TiCo6Si6 (P-31m), substitutional Sb on the Si site (site 1 of 3), 1 in 18
functional: TM
mean density of states in a window of roughly ±0.4 eV centred on E_F: 0.595 states/eV per atom
near-E_F spin polarization: -3.14 %
maximum atom-resolved spin moment: 0.288 μ_B